Computed values

When alumina covered by Ca3V is calculated with DFT (r2SCAN) (remark: a learned potential made the glass), the work function of the metal surface exposed by separating the interface is 2.79 eV.